DFT results

compound, space group, case, method, remark, result
(10-10)-oriented LaYPd2As2 surface, P-3m1, PdAs termination above LaY, r2SCAN, -, change in distance of the outermost Pd atoms from the slab midplane on relaxation -0.20 Å; change in distance of the outermost As atoms from the slab midplane on relaxation -0.08 Å
YVO4, I41/amd, Cl on O's site, HSE06, further charges may be stable, ZPL (h⁺ capture at q = 0) 2.90 eV; Franck-Condon shift d_FC for capture of a hole by a center of charge 0 1.09 eV; average vibrational quantum for hole capture by a center of charge 0 80 meV; Huang–Rhys factor (lower bound) for hole capture in the 0 charge state 13.5; classical barrier for nonradiative hole capture in charge state 0 0.76 eV; emission peak energy for radiative hole capture in charge state 0 1.82 eV
(001)-oriented Ta5Se2 surface, I4/mmm, Se termination above Ta, r2SCAN+rVV10, -, workfunction 3.9 eV
Cs3B6H12Se4Br, P63mc, "H monovacancy, site 6c at 0.43 0.57 0.8, in equilibrium with the phases into which the crystal would decompose", r2SCAN with HSE06 band edges, -, energy of defect formation with the Fermi level at the gap centre 1.87 eV
(210)-oriented silver niobate surface, Pm-3m, a half layer of AgO termination above NbO2, r2SCAN, -, theoretical surface band gap 1.45 eV
Sr3NiScO6, C2/c, -, r2SCAN+U, -, energy above the ground-state hull 0.0 meV per atom; density 5.27 g cm⁻³
(10-11)-oriented 1:2 ordered perovskite barium cobalt niobate surface, -, "a half layer of CoO2 termination above BaO, from the bulk band edges", HSE06, -, valence band maximum below the vacuum level 5.6 eV
BaMg3TiN4, Cm, "Al on Ti's site, in the growth that favours it most", r2SCAN with HSE06 band edges, further charges may be stable, defect formation energy at the valence band maximum (q = 0) 1.39 eV; defect formation energy at the valence band maximum (q = -1) 1.85 eV
GdHBr2, P63/mmc, -, r2SCAN+rVV10, -, shortest Gd–H distance 2.23 Å; shortest Gd–Br distance 2.94 Å
Sb3AsTe6, P21/m, "(001) surface, ending in Te over Sb, Te and Sb, from the bulk band edges", r2SCAN+rVV10, -, electron affinity 4.5 eV
(310)-oriented cation-ordered rocksalt lithium orthoniobate surface, -, "LiO (out of Li3NbO4) termination above a half layer of Li4O4, Li2NbO3 (out of Li3NbO4) and Li2NbO3", r2SCAN, -, position of filled surface states above the valence band edge 0.18 eV; scalar surface stress ½ Tr f (positive if tensile) 0.8 N/m
lithium aluminum nitride, Ia-3, excess electron self-trapped as a small polaron, r2SCAN, no self-trapped carrier was found, self-trapping energy E_ST 0.00 eV